DFT results

non-crystalline In–Ga–Zn oxide with [In]:[Ga]:[Zn] = 2:1:1, O atom (bonded to 2 In and 1 Zn at 1.94 to 2.11 Å), undefected host, quenched structure no. 4 by DFT (r2SCAN) (remark: such values missed their lab check; a learned potential made the glass) => oxygen-17 quadrupolar coupling C_Q -5.38 MHz, asymmetry parameter η of the electric field gradient tensor 0.88
MgZn2-type ZrRu2, r2SCAN-relaxed structure by r²SCAN + Boltzmann transport with a constant mean free path (remark: not checked against measurements) => Δρ⊥/ρ0 (orbital, averaged over three axes, Bλ = 100 T·nm) 4.1 %, Δρ⊥/ρ0 (orbital, averaged over three axes, Bλ = 1000 T·nm) 78 %, longitudinal Lorentz-force magnetoresistance Δρ/ρ0 (three-axis mean, B × mean free path = 100 T nm) 2.0 %, longitudinal Lorentz-force magnetoresistance Δρ/ρ0 (three-axis mean, B × mean free path = 1000 T nm) 26 %
monoclinic (P21/c) ZrO2 with Ge on 6.25% of the cation sites and uncompensated vacancies on 1.56% of the O sites, stress-free, one quasi-random Zr30Ge2O63 cell by hybrid DFT (HSE06) (remark: not checked against measurements) => shortest pseudocubic lattice parameter 5.138 Å, middle pseudocubic lattice parameter 5.185 Å, longest pseudocubic lattice parameter 5.336 Å
the gas-phase dissociative ionization e⁻ + HfCl3(Me-amd) → HfCl3 + Me-amd⁺ (rearranged) + 2 e⁻, Me-amd: N,N'-dimethylacetamidinato by ωB97M-V//ωB97X-D3(BJ) (remark: not checked against measurements) => thermochemical onset at 0 K 13.38 eV
aqueous reaction in which a water molecule, assisted by HF, cleaves the Si-Cl bond of SiCl3-Cl, 3 added explicit waters, c(etchant) = 1 mol/L, associative path instead of the lowest path located by ωB97M-V/SMD//B3LYP-D4 (remark: this method missed its lab check) => Gibbs energy of activation at 25 °C taken as the largest increase from the reactants or any preceding minimum 57.6 kJ mol⁻¹
monoclinic IGZO [P2/m, No. 10], point defect Ir(Ga), Ga and Zn ordered in rows, charge +3, spin 1/2, about Cs symmetry, nucleus: O with 1 Ir at 1.92 Å and 3 In at 2.30 to 2.33 Å, 1.92 Å from the atom with the most spin by PBEsol on HSE06 geometries => isotropic hyperfine interaction with the oxygen-17 nucleus -3.89 MHz, anisotropic ¹⁷O hyperfine coupling constant b (A∥ = a + 2b) -15.0 MHz, ¹⁷O quadrupolar coupling constant CQ -4.90 MHz, local spin population from Voronoi analysis 0.095 electrons
Hf0.5Zr0.5O2 (orthorhombic, (100) orientation) on SiO2 (amorphous), model's 57 O atoms bonded to two Si in the amorphous SiO2 in a stack by PBEsol on HSE06 geometries (remark: atoms' shifts narrowly missed their lab check; one small model of the interface; the alloy is an ordered stand-in; includes this model's interface dipole) => mean initial-state O 1s binding-energy shift (relative to the mean line inside the orthorhombic Hf0.5Zr0.5O2) 0.06 eV, lowest initial-state O 1s binding-energy shift (relative to the mean line inside the orthorhombic Hf0.5Zr0.5O2) -0.40 eV, highest initial-state O 1s binding-energy shift (relative to the mean line inside the orthorhombic Hf0.5Zr0.5O2) 0.58 eV
third transition state in the aqueous cleavage of the Ge-Cl bond of Ge(OH)3-Cl by water, 3 further explicit waters, in pure water, associative path; at this point: Ge-Cl breaks by B3LYP-D4/C-PCM => Ge–Cl(leaving group) distance 2.775 Å, magnitude of the imaginary wavenumber 71 cm⁻¹
hexagonal lanthana, interstitial H diffusion, path: the lowest for long-range travel within one plane, charge -1 by DFT (r2SCAN) (remark: not checked against measurements) => migration energy Em at ΔV/V0 = -1.5% (hydrostatic) 1.424 eV, migration energy Em at ΔV/V0 = +1.5% (hydrostatic) 1.171 eV, migration energy at -2% biaxial strain in the (001) plane 1.151 eV, migration energy at +2% biaxial strain in the (001) plane 1.400 eV, migration energy at -1% strain under uniaxial stress along [100], most favorable orientation 1.232 eV, migration energy at +1% strain under uniaxial stress along [100], most favorable orientation 1.212 eV
3-atom titanium nucleus on the surface of monolayer WS2, lowest-energy geometry found, no chemical reaction with the support by DFT (PBEsol) (remark: the same calculation in r2SCAN+rVV10 missed its lab check; rests on an intact structure that is metastable against reacting with the surface; a cluster reacted with the surface in this method) => −E_form per atom of the adsorbed cluster, relative to isolated adatoms (positive = stable) 1.71 eV, detachment energy of one atom to an isolated adatom 3.49 eV, formation energy per atom relative to the bulk metal 1.60 eV, Eb = (E_slab + n E_atom − E_cluster/slab)/n 4.22 eV
amorphous HfO2 with 6.7 OH per 100 Å² of surface, reaction O-H* + HfCp2Cl2 → O-Hf(C5H5)Cl2* + CpH (HfCp2Cl2 = dichlorobis(cyclopentadienyl)hafnium) at a full inhibitor layer of bis(dimethylamino)dimethylsilane (bound by SiMe2(NMe2)2 + H* → SiC4H12N* + C2H7N; 1.7 per nm²), less one molecule per cell,, 1.19 nm² slab cell, gas phase at 10 Pa by transition-state theory on optB88-vdW//r²SCAN+rVV10 (remark: not checked against measurements; from a constrained structure, not a true saddle; one patch of a glass that a learned potential made; with estimated vibrations) => log10 of the net rate per site in s⁻¹ at 150 °C, for this reaction in the absence of competing ones -15.4, log10 of the net rate per site in s⁻¹ at 250 °C, for this reaction in the absence of competing ones -10.4, log10 of the net rate per site in s⁻¹ at 350 °C, for this reaction in the absence of competing ones -8.6
tetragonal CoGa3 [P4_2/mnm, No. 136], r2SCAN-relaxed structure by HSE06 + Boltzmann transport with a constant mean free path (remark: the same calculation in r2SCAN missed its lab check; the mean Hall coefficient's sign depends on the scattering that is assumed) => initial slope dρ_H/dB of the ordinary Hall resistivity for B ∥ a at 295 K (negative if electron-like) 8.44 ×10⁻¹⁰ m³/C, ordinary part of the weak-field Hall coefficient at 295 K for H//c (RH < 0 if electron-like) -8.89 ×10⁻¹⁰ m³/C, ordinary RH at 295 K (low-field limit, directional average, negative if electron-like) 2.66 ×10⁻¹⁰ m³/C
silicon substituted for aluminum at the (112)[1-10] symmetrical tilt grain boundary in theta-CuAl2, replacing Al at the most open boundary site, coverage of one solute atom per 0.83 nm² by DFT (r2SCAN) (remark: not checked against measurements) => segregation energy relative to a substitutional site in bulk CuAl2 (negative = favorable segregation) 0.18 eV
gaseous Bi(SiH3), name: (silyl)bismuth by PBE0-D3(BJ)//ωB97X-D3(BJ) (remark: the singlet is spin-contaminated, so the true gap is probably about twice this) => S–T gap E_singlet − E_triplet (without ZPVE) 0.30 eV
the aqueous cleavage of the Si-N bond of Si(NHSiH3)3-NH2 (a cluster model of silicon nitride) by HF2⁻ with NH4⁺, 3 further explicit waters, etchant at 1 mol/L, its parts already together, associative path by r²SCAN-D4/SMD//B3LYP-D4 (remark: this method missed its lab check) => G_rel of the reactant complex (RC) at 25 °C, with the infinitely separated reactants set to zero -7.7 kJ mol⁻¹, Gibbs free energy of the first transition state (Si-F bond formation) relative to the separated reactants at 25 °C 25.0 kJ mol⁻¹, G_rel of the intermediate (adduct, 25 °C, separated reactants as reference) -34.8 kJ mol⁻¹, Gibbs energy at 25 °C of the second transition state, where the silicon–nitrogen bond breaks, referenced to infinitely separated reactants -14.3 kJ mol⁻¹, Gibbs free energy of the product complex relative to the separated reactants at 25 °C -42.3 kJ mol⁻¹
Σ83 coincidence site lattice (735)[11-2] symmetric tilt boundary in fcc Cu by DFT (r2SCAN) (remark: not checked against measurements) => W_sep 2.69 J/m^2
diamond-cubic Ge [Fd-3m], Zr on Ge's site, neutral, Zr relaxed off the site by DFT (r2SCAN) => d(Zr–Ge) for the 3 closest Ge neighboring Zr or its starting site 2.57 Å, Zr–Ge stretching force constant for the 3 nearest Ge atoms among the neighbors of Zr and of its initial site 9.5 eV/Å², interatomic distance between Zr and the 4th nearest of the germanium atoms neighboring it or its starting position 2.90 Å, k_stretch(Zr–Ge) for the 4th closest Ge to Zr among those adjacent to it or to its initial site 2.9 eV/Å²
gaseous Co(O)H, name: hydridooxocobalt by binary-encounter-Bethe (BEB) theory on Hartree-Fock orbitals with an ωB97M-V threshold (remark: not checked against measurements; Hartree-Fock's electronic state may differ from DFT's) => Maxwellian electron-impact ionization rate coefficient at Te = 2 eV 8.1e-17 m³/s, Maxwellian electron-impact ionization rate coefficient at Te = 3 eV 7.6e-16 m³/s, Maxwellian electron-impact ionization rate coefficient at Te = 5 eV 5.4e-15 m³/s, Maxwellian electron-impact ionization rate coefficient at Te = 10 eV 2.9e-14 m³/s
(101)/[010] symmetric tilt GB of rutile SnO2 by DFT (r2SCAN) => radius of the largest interstitial hole, to the nearest nucleus 2.07 Å
amorphous SiO2, one H2 molecule by r²SCAN on r²SCAN+rVV10 geometries (remark: not checked against measurements; a learned potential made the glass) => median over 5 cells of the minimum solution energy (relative to the free gas, negative if bound) -0.04 eV
non-crystalline In–Ga–Zn oxide with [In]:[Ga]:[Zn] = 1:1:2, O atom (neighbours Ga at 1.88 Å (which has 4 O), In at 2.06 Å (5 O), In at 2.19 Å (6 O)), non-defective cell, melt-quench realization 2, spectrum broadened by 1 eV, photon energies calibrated using the experimental ZnO peak by r²SCAN with a full core hole (remark: not checked against measurements; a learned potential made the glass) => O K-edge absorption cross section at the 1st of 2 peaks 1.15 Mb, absolute height of the 2nd of 2 peaks in the oxygen K-edge absorption spectrum 0.82 Mb
gaseous AlC6Cl2H11O in the saturated vapor over solid Al2(C6H11O)2Cl4 (C6H11O has SMILES [O-]C1CCCCC1), molecular crystal, space group P-1, 1 formula unit per primitive cell by rev-vdW-DF2 (remark: this method missed its lab check on differences between like compounds; melting and decomposition are ignored; this method overstates metal-organics' vapor pressures, on average over tenfold; this functional's sublimation energies depend on the pseudopotentials) => vapour-phase mole fraction at the temperature where the vapour pressure reaches 1 Torr 5.2e-10
the gas-phase dissociative ionization e⁻ + TaH5 → TaH4 + H⁺ + 2 e⁻ by r²SCAN-D4//ωB97X-D3(BJ) (remark: not checked against measurements) => thermochemical onset at 0 K 16.30 eV
gas-phase dissociative electron attachment e⁻ + LaCl2(NEtMe) → LaCl2 + NEtMe⁻ by r²SCAN-D4//ωB97X-D3(BJ) (remark: not checked against measurements) => thermochemical onset at 0 K 3.04 eV
amorphous GaZnO_x (Ga/Zn = 1/5), O atom (neighbours Ga at 1.81 Å (which has 5 O), Ga at 1.83 Å (4 O), Zn at 1.92 Å (4 O); 3.01 Å from the defect) at an O vacancy holding one H (charge -1; as H on metal; the missing O was bonded to 2 Ga and 1 Zn; nearest metals Ga at 1.7 Å, Zn at 1.8 Å, Ga at 2.5 Å, Zn at 3.1 Å and Zn at 3.3 Å) by HSE06 ΔSCF on r²SCAN geometries (remark: not checked against measurements; a learned potential made the glass; metals trap two of the electrons, and in HSE06 such forms are almost never as stable as charge +1; without the cell's charged background, about 0.2 eV higher per unit of positive charge) => O 1s binding energy relative to the average for oxygen in the defect-free film -0.39 eV
non-crystalline In–Ga–Zn oxide with [In]:[Ga]:[Zn] = 1:4:1, O vacancy (charge +1; the missing O was bonded to 1 In and 1 Ga; nearest metals Ga at 1.9 Å, In at 1.9 Å, Ga at 2.7 Å, Zn at 3.0 Å and Ga at 3.6 Å) by DFT (r2SCAN) (remark: not checked against measurements; a learned potential made the glass; this form is never the stable one in HSE06) => square root of the second central moment of the full EPR spectrum due to In, Ga and H hyperfine interactions 181.2 mT, root-mean-square width of the entire electron spin resonance spectrum arising from indium, gallium and hydrogen hyperfine interactions (neglecting the nucleus that broadens it most) 52.0 mT, spin PR (fraction of the ~170-atom supercell) 0.045
Si–Si cleavage step involving two HF molecules in aqueous silicon etching (cluster model SiH2(SiH3)-SiH3), 3 more waters included explicitly, 1 mol dm⁻³ etchant with its components already associated, proceeds directly with no adduct by DLPNO-CCSD(T)/CBS//B3LYP-D4 plus ωB97M-V/SMD solvation (remark: this method missed its lab check; the change with temperature is unreliable) => decadic logarithm of the Eyring–Polanyi rate per bond in s⁻¹ at 80 °C with the pre-formed etchant complex at 1 mol dm⁻³ -8.8
cubic carbon [Fd-3m, No. 227], point defect Ba(C), zero net charge by hybrid DFT (HSE06) (remark: from a small supercell, whose images affect the defect strongly) => Ba self-force constant along the softest principal axis 30.0 eV/Å², Ba self-force constant in the principal direction of intermediate stiffness 30.0 eV/Å², Ba self-force constant along the stiffest principal axis 77.3 eV/Å²
non-crystalline In–Ga–Zn oxide with [In]:[Ga]:[Zn] = 2:1:2, In atom (neighbours O at 2.04, 2.06, 2.16 and 2.27 Å; H at 1.80 Å; nearest metal Zn at 2.78 Å; 1.8 Å from the defect) at interstitial H (charge -1; as H on metal; nearest metals In at 1.8 Å, Zn at 1.8 Å, In at 3.0 Å, Zn at 3.1 Å and Zn at 3.2 Å) by LAK ΔSCF on r²SCAN geometries (remark: not checked against measurements; a learned potential made the glass; usually not the lowest form at this charge; without the cell's charged background, about 0.2 eV higher per unit of positive charge) => In 3d binding energy relative to the average for indium in the defect-free film -0.47 eV
[TeO(C2H3O2)(OH)4]⁻(aq), octahedral, singlet, ligand bound by 1 carboxyl O; ligand, in any protonation state: acetate by B3LYP-D4/C-PCM with no outer waters => harmonic frequency of the highest-energy normal mode 3743 cm⁻¹
gas-phase dissociative ionization e⁻ + CH2=CMeCOOMe → CH3OCO + CH3CCH2⁺ + 2 e⁻, parent molecule: methyl methacrylate by B2GP-PLYP-D3(BJ)//ωB97X-D3(BJ) (remark: this method's mean absolute error is over its lab check's limit) => thermochemical onset at 0 K 11.76 eV
transition state of the gas-phase reaction Hf(CH3)2Cp2 + SiH(OSiH3)3 → HfH(CH3)Cp2 + Si(CH3)(OSiH3)3, singlet path; second reactant: a molecular model of a hydride; surface modeled: silica by ωB97X-D3(BJ) => interatomic distance R(Hf-C) of the cleaving bond 2.38 Å, Mayer bond order (MBO) of the Hf–C bond being broken 0.74, interatomic distance R(Si-H) of the cleaving bond 1.48 Å, Mayer bond order (MBO) of the Si–H bond being broken 0.67, incipient Hf–H bond distance 2.02 Å, Mayer bond order (MBO) of the Hf–H bond being formed 0.25